DFT results

Formula	System	Method	Distance from V to O (the 5th to 6th nearest O) [Å]	Stretching force constant between V and O (the 5th to 6th nearest O) [eV/Å²]
monoclinic Ga2O3	vanadium incorporated on the gallium sublattice, octahedral Ga site, charge +2	HSE	2.13	-1.5